Calculated properties

Calculations on a single gas-phase pair of neutral C and Zr atoms (lowest state identified, atoms colliding head-on, vs. initial relative kinetic energy) with scalar-relativistic PBE0 (remark: not checked against measurements) yield a r$_{min}$ at 1 eV of 1.319 Å, a r$_{min}$ at 3 eV of 1.275 Å, a r$_{min}$ at 10 eV of 1.173 Å, a r$_{min}$ at 30 eV of 1.023 Å, a r$_{min}$ at 100 eV of 0.812 Å and a r$_{min}$ at 300 eV of 0.604 Å.
Calculations on an isolated pair of neutral Rb and Nb atoms (lowest electronic state found, head-on collision, by centre-of-mass energy) with scalar-relativistic PBE0 (remark: not checked against measurements) yield a r$_{min}$ at 1 eV of 2.280 Å, a r$_{min}$ at 3 eV of 2.040 Å, a r$_{min}$ at 10 eV of 1.746 Å, a r$_{min}$ at 30 eV of 1.473 Å, a r$_{min}$ at 100 eV of 1.171 Å and a r$_{min}$ at 300 eV of 0.905 Å.
Calculations on a single gas-phase pair of neutral As and W atoms (lowest state identified, atoms colliding head-on, vs. initial relative kinetic energy) with scalar-relativistic MP2 (remark: not checked against measurements; lacks spin-orbit coupling, which matters here; less sure, as one determinant describes the pair poorly) yield a r$_{min}$ at 100 eV of 1.135 Å.
Calculations on a single gas-phase pair of neutral Na and Ru atoms (lowest state identified, atoms colliding head-on, vs. initial relative kinetic energy) with scalar-relativistic LDA (remark: not checked against measurements) yield a r$_{min}$ at 1 eV of 1.853 Å, a r$_{min}$ at 3 eV of 1.696 Å, a r$_{min}$ at 10 eV of 1.446 Å, a r$_{min}$ at 30 eV of 1.216 Å, a r$_{min}$ at 100 eV of 0.948 Å and a r$_{min}$ at 300 eV of 0.705 Å.
Calculations on a single gas-phase pair of neutral Ar and Mo atoms (lowest state identified, atoms colliding head-on, vs. initial relative kinetic energy) with scalar-relativistic PBE0 (remark: not checked against measurements) yield a r$_{min}$ at 1000 eV of 0.557 Å and a r$_{min}$ at 3000 eV of 0.3808 Å.
With scalar-relativistic ωB97M-V, we obtain for a single gas-phase pair of neutral He and Ag atoms (lowest state identified, atoms colliding head-on, vs. initial relative kinetic energy) (remark: not checked against measurements) a r$_{min}$ at 1000 eV of 0.2755 Å and a r$_{min}$ at 3000 eV of 0.1552 Å.
With scalar-relativistic r²SCAN, we obtain for an isolated pair of neutral N and Ge atoms (lowest electronic state found, head-on collision, by centre-of-mass energy) (remark: not checked against measurements) a r$_{min}$ at 1 eV of 1.312 Å, a r$_{min}$ at 3 eV of 1.265 Å, a r$_{min}$ at 10 eV of 1.160 Å, a r$_{min}$ at 30 eV of 1.004 Å, a r$_{min}$ at 100 eV of 0.779 Å and a r$_{min}$ at 300 eV of 0.568 Å.
Calculations on a single gas-phase pair of neutral Cl and Ti atoms (lowest state identified, atoms colliding head-on, vs. initial relative kinetic energy) with scalar-relativistic r²SCAN (remark: not checked against measurements; r2SCAN's free Ti atom has a configuration that isn't the lowest in CCSD(T)) yield a r$_{min}$ at 1 eV of 1.635 Å, a r$_{min}$ at 3 eV of 1.570 Å, a r$_{min}$ at 10 eV of 1.423 Å, a r$_{min}$ at 30 eV of 1.213 Å, a r$_{min}$ at 100 eV of 0.931 Å and a r$_{min}$ at 300 eV of 0.707 Å.
With scalar-relativistic MP2, we obtain for an isolated pair of neutral F and Pb atoms (lowest electronic state found, head-on collision, by centre-of-mass energy) (remark: not checked against measurements; lacks spin-orbit coupling, which matters here) a r$_{min}$ at 1 eV of 1.543 Å, a r$_{min}$ at 3 eV of 1.494 Å, a r$_{min}$ at 10 eV of 1.379 Å, a r$_{min}$ at 30 eV of 1.213 Å and a r$_{min}$ at 100 eV of 0.977 Å.
Calculations on a single gas-phase pair of neutral Y and Tl atoms (lowest state identified, atoms colliding head-on, vs. initial relative kinetic energy) with scalar-relativistic Hartree-Fock (remark: not checked against measurements) yield a r$_{min}$ at 300 eV of 0.985 Å, a r$_{min}$ at 1000 eV of 0.734 Å and a r$_{min}$ at 3000 eV of 0.532 Å.
Calculations on a single gas-phase pair of neutral N and Ar atoms (lowest state identified, atoms colliding head-on, vs. initial relative kinetic energy) with scalar-relativistic LDA (remark: not checked against measurements) yield a r$_{min}$ at 1000 eV of 0.328 Å and a r$_{min}$ at 3000 eV of 0.1975 Å.
Calculations on a single gas-phase pair of neutral Cs and Hf atoms (lowest state identified, atoms colliding head-on, vs. initial relative kinetic energy) with scalar-relativistic LDA (remark: not checked against measurements; lacks spin-orbit coupling, which matters here) yield a r$_{min}$ at 1 eV of 2.331 Å, a r$_{min}$ at 3 eV of 2.140 Å, a r$_{min}$ at 10 eV of 1.870 Å, a r$_{min}$ at 30 eV of 1.592 Å and a r$_{min}$ at 100 eV of 1.276 Å.